Simulation summary

Compound; Symmetry; Functional; Result
Cd3STe2; P3m1; r²SCAN; "crystallographic density Dx 5.439 g/cm³; average nearest-neighbor distance 2.690 Å; a-axis length 4.476 Å; lattice parameter c 10.99 Å; Cd-site bond length averaged over the 4 nearest neighbours 2.748 Å"
Ba1 Br1 Cl1; P4/nmm; PBEsol; "lowest zone-center optical phonon frequency (negative if imaginary) 58.58 cm⁻¹; mean phonon thermal conductivity κph at a temperature of 300 K 1.948 W/(m·K); lattice thermal conductivity perpendicular to the c axis at room temperature 2.051 W/(m·K); phonon thermal conductivity along the c-axis at room temperature 1.743 W/(m·K); isotopically pure lattice thermal conductivity κ_pure at room temperature, averaged over x, y and z 1.956 W/(m·K)"